clean Ge(100)-p(2×2) with buckled dimers, recoil ejection of Ge from the surface, kick 50° from the outward normal at a random open azimuth to the Ge atom, which has 3 Ge-Ge bonds to the surface and is outermost, 1.28 nm² cell at 0 K, one trajectory after a recoil of 11.08 eV
functional: r2SCAN molecular dynamics
greatest force pulling the Ge back: 2.40 eV/Å
rise of the Ge at the greatest force: 0.84 Å
angle of its flight from the normal (as the Ge comes clear): 76 degrees
kinetic energy of its lateral motion (as the Ge comes clear): 5.33 eV
kinetic energy of the slab (as the Ge comes clear): 0.23 eV
largest displacement in the slab (as the Ge comes clear): 0.74 Å